Calculated properties

1. Mo4Hf2CN5 in C2: DFT-PBEsol density of electronic states g(E) within roughly 0.4 eV on either side of the Fermi level 0.351 states/eV per atom
2. BaSeS in Cmcm, sheet, 2 layers: rVV10 ionization potential 4.69 eV
3. ZrAuIn in P-62m: DFT-PBEsol elastic stiffness constant C33 163.6 GPa, elastic stiffness constant C44 74.40 GPa, ν_VRH 0.315, longitudinal wave velocity of the polycrystalline aggregate 4.329 km/s, transverse sound velocity vt of the polycrystalline aggregate 2.251 km/s, elastic Debye temperature θD 275.4 K
4. Mg3Zn3S5Se in Cm, (010) surface, 11.8 Å film: DFT-HSE06 average nearest-neighbour interatomic distance 2.346 Å, film thickness measured between the outermost atomic centers 10.19 Å, minimum distance between any two atoms 2.253 Å
5. Ni3Sn-type InTi3, Ta dopant on an In site, 1 of 6 replaced: MACE-MPA-0 (machine-learned potential) substitution energy E_sub 0.83 eV
6. Sc9Mg3O2 in P-3m1, Ca dopant on a Mg site (site 2 of 2), 1 of 6 replaced: DFT-r2SCAN substitution energy E_sub 1.88 eV
7. Sn5SiGe6 in P1, Pb substituting for Sn (next to 3 Ge and 1 Sn), 1 in 10: DFT-r2SCAN density of electronic states g(E) within roughly 0.4 eV on either side of the Fermi level 0.087 states/eV per atom
8. BiSn3Cu4 in Pmm2: DFT-HSE06 density of electronic states g(E) within roughly 0.4 eV on either side of the Fermi level 0.314 states/eV per atom
9. RuSc6P2 in P-62m, (10-10) facet, t_film = 12.4 Å: HSEsol+SOC (remark: doubtful: it includes the strain energy of another functional's geometry) surface energy γ 0.95 J m-2
10. caesium tribromide in Pnma: DFT-HSE06 mean atomic volume 42.6 Å³ per atom
11. MgNi3 in P-4m2: DFT-r2SCAN density of electronic states g(E) within roughly 0.4 eV on either side of the Fermi level 1.088 states/eV per atom
12. ordered CdSe0.5Te0.5 in P3m1, neutral Cd antisite on the Te site, 36-atom supercell: DFT-r2SCAN average outward movement of the atoms coordinating the defect site -0.045 Å, maximum host-atom displacement 0.367 Å
13. CaCuPtGe2 in I-4m2: DFT-PBEsol bulk modulus K 98 GPa
14. SbTeCl in P3m1: HISS+SOC me* 0.18 mₑ
15. double perovskite WMnCa2O6, neutral O self-interstitial, 40-atom simulation cell, with respect to the elemental phases: DFT-r2SCAN (remark: not the ground state) E_form 0.25 eV
16. PdTi, (100)-oriented film, thickness ~11 Å, Ni replacing the outermost Pd atoms: DFT (LDA) vacuum work function 4.27 eV
17. thorium nitride, (001)-oriented film, thickness ~13 Å, Ti replacing the outermost Th atoms: HISS density of electronic states g(E) within roughly 0.2 eV on either side of the Fermi level 0.568 states/eV per atom
18. AlIn5N3As3 in P31m: DFT-HSE06 density of electronic states g(E) within roughly 0.4 eV on either side of the Fermi level 0.131 states/eV per atom
19. silver metaborate in I-42d, (110) facet, t_film = 4.9 Å: DFT (LDA) (remark: doubtful: it includes the strain energy of another functional's geometry) surface energy γ 0.73 J m-2
20. Ni3Pt in I4/mmm, (100) facet, t_film = 5.4 Å: HSEsol (remark: doubtful: the cells may be in different spin or electronic states, so their differences needn't come from the stated change) vacuum work function 4.49 eV
21. In3AsSb2 in C2/m: vdW-DF-cx density of electronic states g(E) within roughly 0.4 eV on either side of the Fermi level 0.395 states/eV per atom
22. Sc2Hf2Pd9Pt3 in I4/mmm: DFT-PBEsol density of electronic states g(E) within roughly 0.4 eV on either side of the Fermi level 0.488 states/eV per atom, excess enthalpy over a mechanical mixture of P4/mmm ScHfPt6 and P4/mmm ScHfPd6 -6.228 meV per atom
23. MoAl12 in Im-3, W substituting for Mo, 1 in 4: DFT-r2SCAN (remark: doubtful) density of electronic states g(E) within roughly 0.4 eV on either side of the Fermi level 0.299 states/eV per atom
24. Zr2Si in P-62m, (10-10) surface, 19.0 Å film: DFT-HSE06 (remark: doubtful: it includes the strain energy of another functional's geometry) surface energy γ 2.12 J m-2
25. Ni4Pt3Co in P4/mmm, Mn dopant on a Pt site (site 2 of 2), 16.7% Mn substitution: v2-sregTM density of electronic states g(E) within roughly 0.4 eV on either side of the Fermi level 1.091 states/eV per atom, spin polarization P close to the Fermi level -50.32 %, net spin magnetization integrated over the cell 14.56 μ_B, maximum spin magnetic moment on a single atom 3.623 μ_B
26. Ga3Al3AsSb5 in Pm, neutral Sb vacancy (site 5 of 5), 24-atom cell, from the pure elements: DFT-PBEsol E_form 3.03 eV
27. TiCu2Al in Fm-3m, Nb substituting for Cu, 1 in 16: PET-MAD-S 1.6 (machine-learned potential) substitution energy E_sub 1.15 eV
28. CuZn3Ga in Cmcm, (010) surface, 11.5 Å film: DFT-HSE06 (remark: doubtful) density of electronic states g(E) within roughly 0.2 eV on either side of the Fermi level 0.266 states/eV per atom
29. GaBSi4P2 in I-4: mBEEF direction-averaged hole mass mh (harmonic mean) 0.258 mₑ
30. Gd2CCl in R-3m, (11-20) surface, 7.3 Å film: DFT-PBEsol surface energy γ 1.26 J m-2
31. Ir3Co4 in R-3m, (11-20) surface, 3.9 Å film: DFT-PBEsol net magnetic moment μ 1.01 Bohr magnetons per atom
32. Pd4W in R-3m, (10-11) facet, t_film = 4.8 Å: HSE12s density of electronic states g(E) within roughly 0.2 eV on either side of the Fermi level 0.691 states/eV per atom